First-principles data

crystal, symmetry, method, result
NaBiCu2F8, I422, r2SCAN+U, nearest neighbours (Cu–F) 1.90 Å; nearest neighbours (Bi–F) 2.35 Å; nearest neighbours (Na–F) 2.40 Å
Cu2UO2(PO4)2, C2/m, r2SCAN+U, nearest neighbours (P–O) 1.51 Å; nearest neighbours (U–O) 1.81 Å; nearest neighbours (Cu–O) 1.97 Å
monoclinic Ba8PdPtAu2, No. 10, r²SCAN, nearest neighbours (Ba–Pt) 3.15 Å; nearest neighbours (Ba–Pd) 3.18 Å; nearest neighbours (Ba–Au) 3.27 Å
TaRhPd6, I4/mmm, r²SCAN, nearest neighbours (Rh–Pd) 2.72 Å; nearest neighbours (Ta–Pd) 2.72 Å; nearest neighbours (Pd–Pd) 2.76 Å
orthorhombic MoIr2Pt, No. 40, r²SCAN, nearest neighbours (Ir–Ir) 2.70 Å; nearest neighbours (Mo–Ir) 2.71 Å; nearest neighbours (Ir–Pt) 2.72 Å
Zr6MoZn, I4/mmm, r²SCAN, nearest neighbours (Zr–Mo) 2.88 Å; nearest neighbours (Zr–Zn) 2.88 Å; nearest neighbours (Zr–Zr) 3.14 Å
Ag7Sb9O25, R3m, r²SCAN, nearest neighbours (Sb–O) 1.95 Å; nearest neighbours (Ag–O) 2.44 Å
Cs3Li2PuCl9, P-3m1, r2SCAN+U, nearest neighbours (Li–Cl) 2.33 Å; nearest neighbours (Pu–Cl) 2.60 Å; nearest neighbours (Cs–Cl) 3.58 Å
Y2ScIrGa3Ge2, Amm2, r²SCAN, nearest neighbours (Ir–Ga) 2.60 Å; nearest neighbours (Ga–Ge) 2.66 Å; nearest neighbours (Sc–Ir) 2.71 Å; nearest neighbours (Y–Ir) 2.88 Å
triclinic Hg2SnBr6, No. 2, r2SCAN+rVV10, nearest neighbours (Hg–Br) 2.51 Å; nearest neighbours (Sn–Br) 2.93 Å
triclinic RbBiHg2Br8, No. 2, r2SCAN+rVV10, nearest neighbours (Hg–Br) 2.54 Å; nearest neighbours (Bi–Br) 2.84 Å; nearest neighbours (Rb–Br) 3.42 Å
tetragonal SrMg2Ag4, No. 139, r²SCAN, nearest neighbours (Ag–Ag) 2.80 Å; nearest neighbours (Mg–Mg) 2.85 Å; nearest neighbours (Sr–Ag) 3.13 Å